First-principles data

Q: What does ωB97M-V/SMD//B3LYP-D4 give for the aqueous cleavage of the Zr-N bond of ZrF3-NHZr(OH)3 (a cluster model of the oxidised surface of a nitride of Zr) by HF2⁻ (3 further explicit waters, etchant at 1 mol/L, a path on which the metal first binds the new group) (remark: this method missed its lab check; the metal has fewer neighbors than in many solids, so may react far more easily than its film; the metal may hold too few waters; ωB97M-V's barriers on metals are below measured ones; forms with a further bridge, which can be much lower, were left out)?
A: The gas-phase electronic part of the Gibbs energy barrier at 25 °C is 153.4 kJ/mol, the continuum solvation part of the Gibbs energy barrier at 25 °C is -85.4 kJ/mol, the zero-point part of the Gibbs energy barrier at 25 °C is -7.1 kJ/mol, the thermal enthalpy part of the Gibbs energy barrier at 25 °C is 0.5 kJ/mol and the entropic (-TΔS) part of the Gibbs energy barrier at 25 °C is -0.6 kJ/mol.

Task: estimate the ωB97M-V/SMD//B3LYP-D4 result for HF-assisted hydrolysis of the Si–N bond in the silicon nitride cluster model Si(NHSiH$_3$)$_3$-NH$_2$ in aqueous solution (3 further explicit waters, etchant at 1 mol/L, associative path) (remark: this method missed its lab check; another of the molecules may react from a side branch more easily; ωB97M-V's Si-N barriers are far below those from measured etch rates).
Answer: gas-phase electronic part of the Gibbs energy barrier at 25 °C 31.3 kJ/mol, continuum solvation part of the Gibbs energy barrier at 25 °C -2.1 kJ/mol, zero-point part of the Gibbs energy barrier at 25 °C 4.3 kJ/mol, thermal enthalpy part of the Gibbs energy barrier at 25 °C -5.1 kJ/mol and entropic (-TΔS) part of the Gibbs energy barrier at 25 °C 13.2 kJ/mol

Q: What does ωB97M-V/SMD//B3LYP-D4 give for the aqueous oxidation of the Ge-Si bond of GeH3-SiH3 (a cluster model of SiGe) by H2O2 with NH3 (3 further explicit waters, etchant at 1 mol/L, its parts already together, multistep oxidation) (remark: this method missed its lab check; ωB97M-V's barriers for Ge and SiGe are far above those from measured etch rates)?
A: The gas-phase electronic part of the Gibbs energy barrier at 25 °C is 57.3 kJ/mol, the continuum solvation part of the Gibbs energy barrier at 25 °C is -29.7 kJ/mol, the zero-point part of the Gibbs energy barrier at 25 °C is 5.7 kJ/mol, the thermal enthalpy part of the Gibbs energy barrier at 25 °C is 0.5 kJ/mol and the entropic (-TΔS) part of the Gibbs energy barrier at 25 °C is 48.8 kJ/mol.

Task: estimate the ωB97M-V/SMD//B3LYP-D4 result for the breaking of the W-O bond in a cluster model of WO$_3$, WO$_2$(OH)-OWO$_2$OH, on reaction with HF in the aqueous phase (no further explicit waters, etchant at 1 mol/L, a path on which the metal first binds the new group) (remark: this method missed its lab check; the metal has fewer neighbors than in many solids, so may react far more easily than its film; the metal may hold too few waters; ωB97M-V's barriers on metals are below measured ones; forms with a further bridge, which can be much lower, were left out).
Answer: gas-phase electronic part of the Gibbs energy barrier at 25 °C 26.1 kJ/mol, continuum solvation part of the Gibbs energy barrier at 25 °C 18.9 kJ/mol, zero-point part of the Gibbs energy barrier at 25 °C -3.7 kJ/mol, thermal enthalpy part of the Gibbs energy barrier at 25 °C -2.0 kJ/mol and entropic (-TΔS) part of the Gibbs energy barrier at 25 °C 3.4 kJ/mol

Q: What does ωB97M-V/SMD//B3LYP-D4 give for the oxidation of the Ge–H bond in the SiGe cluster model Ge(SiH$_3$)$_2$(OH)–H by H$_2$O$_2$ in aqueous solution (3 further explicit waters, etchant at 1 mol/L, multistep oxidation) (remark: this method missed its lab check; probably too high, as this functional overestimates saddles with a long O-O bond; ωB97M-V's barriers for Ge and SiGe are far above those from measured etch rates)?
A: The gas-phase electronic part of the Gibbs energy barrier at 25 °C is 74.3 kJ/mol, the continuum solvation part of the Gibbs energy barrier at 25 °C is 33.4 kJ/mol, the zero-point part of the Gibbs energy barrier at 25 °C is -3.3 kJ/mol, the thermal enthalpy part of the Gibbs energy barrier at 25 °C is 2.4 kJ/mol and the entropic (-TΔS) part of the Gibbs energy barrier at 25 °C is 44.8 kJ/mol.

Q: What does ωB97M-V/SMD//B3LYP-D4 give for the silicon nitride wet-etch step in which aqueous F⁻ with NH$_4$⁺ breaks the Si-N bond of the model cluster Si(NH$_2$)(OH)$_2$-N(SiH$_3$)$_2$ (3 further explicit waters, etchant at 1 mol/L, its parts already together, associative path) (remark: this method missed its lab check; ωB97M-V's Si-N barriers are far below those from measured etch rates)?
A: The gas-phase electronic part of the Gibbs energy barrier at 25 °C is -40.9 kJ/mol, the continuum solvation part of the Gibbs energy barrier at 25 °C is 19.6 kJ/mol, the zero-point part of the Gibbs energy barrier at 25 °C is 14.0 kJ/mol, the thermal enthalpy part of the Gibbs energy barrier at 25 °C is -1.8 kJ/mol and the entropic (-TΔS) part of the Gibbs energy barrier at 25 °C is 58.0 kJ/mol.

Task: estimate the ωB97M-V/SMD//B3LYP-D4 result for the breaking of the Ti-O bond in a cluster model of TiO$_2$, Ti(OH)$_3$-OTi(OH)$_3$, on reaction with H$_3$PO$_4$ in the aqueous phase (4 further explicit waters, etchant at 1 mol/L, a path on which the metal first binds the new group) (remark: this method missed its lab check; a lower path may exist; the metal has fewer neighbors than in many solids, so may react far more easily than its film; the metal may hold too few waters; ωB97M-V's barriers on metals are below measured ones; forms with a further bridge, which can be much lower, were left out).
Answer: gas-phase electronic part of the Gibbs energy barrier at 25 °C 94.8 kJ/mol, continuum solvation part of the Gibbs energy barrier at 25 °C -45.9 kJ/mol, zero-point part of the Gibbs energy barrier at 25 °C -2.6 kJ/mol, thermal enthalpy part of the Gibbs energy barrier at 25 °C -1.1 kJ/mol and entropic (-TΔS) part of the Gibbs energy barrier at 25 °C 1.3 kJ/mol

Q: What does ωB97M-V/SMD//B3LYP-D4 give for the aqueous cleavage of the Si-N bond of SiF2-NH in the ring SiF2NH(SiH2NH)3 (a cluster model of silicon nitride) by HF (3 further explicit waters, etchant at 1 mol/L, associative path) (remark: this method missed its lab check; ωB97M-V's Si-N barriers are far below those from measured etch rates)?
A: The gas-phase electronic part of the Gibbs energy barrier at 25 °C is 109.1 kJ/mol, the continuum solvation part of the Gibbs energy barrier at 25 °C is -72.6 kJ/mol, the zero-point part of the Gibbs energy barrier at 25 °C is -7.6 kJ/mol, the thermal enthalpy part of the Gibbs energy barrier at 25 °C is -8.8 kJ/mol and the entropic (-TΔS) part of the Gibbs energy barrier at 25 °C is 19.1 kJ/mol.

Task: estimate the ωB97M-V/SMD//B3LYP-D4 result for aqueous Si-O scission with F⁻ as the etching species (Si(OSiH$_3$)(OH)$_2$-OSiH$_3$ cluster for SiO$_2$) (no further explicit waters, etchant at 1 mol/L, associative path) (remark: this method missed its lab check; with so few waters the barrier may be far off).
Answer: gas-phase electronic part of the Gibbs energy barrier at 25 °C 13.5 kJ/mol, continuum solvation part of the Gibbs energy barrier at 25 °C 34.4 kJ/mol, zero-point part of the Gibbs energy barrier at 25 °C -4.3 kJ/mol, thermal enthalpy part of the Gibbs energy barrier at 25 °C -0.4 kJ/mol and entropic (-TΔS) part of the Gibbs energy barrier at 25 °C -0.2 kJ/mol

Q: What does ωB97M-V/SMD//B3LYP-D4 give for the W-O bond-breaking step in wet etching of WO$_3$ (modeled by the WO$_2$(OH)-OWO$_2$OH cluster) by liquid water (4 further explicit waters, in pure water, hydrolysis) (remark: this method missed its lab check; the metal has fewer neighbors than in many solids, so may react far more easily than its film; the metal may hold too few waters; ωB97M-V's barriers on metals are below measured ones; forms with a further bridge, which can be much lower, were left out)?
A: The gas-phase electronic part of the Gibbs energy barrier at 25 °C is 19.1 kJ/mol, the continuum solvation part of the Gibbs energy barrier at 25 °C is 31.5 kJ/mol, the zero-point part of the Gibbs energy barrier at 25 °C is -6.7 kJ/mol, the thermal enthalpy part of the Gibbs energy barrier at 25 °C is -0.3 kJ/mol and the entropic (-TΔS) part of the Gibbs energy barrier at 25 °C is -0.7 kJ/mol.

Q: What does ωB97M-V/SMD//B3LYP-D4 give for wet-chemical oxidation of the Ge–Ge bond in the germanium model GeH(GeH$_3$)(OH)-GeH$_3$ with aqueous H$_2$SO$_5$ as the oxidant (3 further explicit waters, etchant at 1 mol/L, its parts already together, multistep oxidation) (remark: this method missed its lab check; B3LYP-D4 and ωB97M-V disagree, so the saddle may be misplaced; probably too high, as this functional overestimates saddles with a long O-O bond; ωB97M-V's barriers for Ge and SiGe are far above those from measured etch rates)?
A: The gas-phase electronic part of the Gibbs energy barrier at 25 °C is 73.9 kJ/mol, the continuum solvation part of the Gibbs energy barrier at 25 °C is -18.5 kJ/mol, the zero-point part of the Gibbs energy barrier at 25 °C is -1.8 kJ/mol, the thermal enthalpy part of the Gibbs energy barrier at 25 °C is 4.9 kJ/mol and the entropic (-TΔS) part of the Gibbs energy barrier at 25 °C is 45.5 kJ/mol.

Task: estimate the ωB97M-V/SMD//B3LYP-D4 result for Si–N bond cleavage in the silicon nitride cluster model Si(OH)$_2$F-NHSiH$_3$ by HF with HCl in aqueous solution (3 further explicit waters, etchant at 1 mol/L, its parts already together, associative path) (remark: this method missed its lab check; ωB97M-V's Si-N barriers are far below those from measured etch rates).
Answer: gas-phase electronic part of the Gibbs energy barrier at 25 °C -82.7 kJ/mol, continuum solvation part of the Gibbs energy barrier at 25 °C 38.3 kJ/mol, zero-point part of the Gibbs energy barrier at 25 °C 18.9 kJ/mol, thermal enthalpy part of the Gibbs energy barrier at 25 °C -1.0 kJ/mol and entropic (-TΔS) part of the Gibbs energy barrier at 25 °C 56.4 kJ/mol